First-principles data

triclinic GeNb₉O₉Cl₂₀F (P1) by G0W0 from r2SCAN (with r2SCAN's spin-orbit coupling added) → calculated minimum direct band gap (G0W0+SOC) 1.89 eV, smallest vertical gap minus band gap by single-shot GW including spin-orbit effects 0.00 eV
Ga2Al2C3 (R-3m) by G0W0 from r2SCAN (with r2SCAN's spin-orbit coupling added) → calculated minimum direct band gap (G0W0+SOC) 2.90 eV, smallest vertical gap minus band gap by single-shot GW including spin-orbit effects 1.62 eV